r2SCAN predicts that an O atom (bonded to 3 In and 1 Ga; to 2 In and 1 Ga without the defect; 3.27 Å from the defect) at interstitial H (charge -1; as H on metal; nearest metals Ga at 1.5 Å, Zn at 2.7 Å, Ga at 2.8 Å, Ga at 3.0 Å and In at 3.0 Å) in amorphous InGaZnO4 with a low mass density of 5.24 g cm⁻³ (remark: not checked against measurements; a learned potential made the glass; usually not the lowest form at this charge; without the cell's charged background, about 0.2 eV higher per unit of positive charge; with the core hole its sign may differ) has an O 1s binding energy shift without final-state effects, relative to the O average in the defect-free film of 0.51 eV and an initial-state ΔBE(O 1s) vs. the same atom without the defect of 0.17 eV.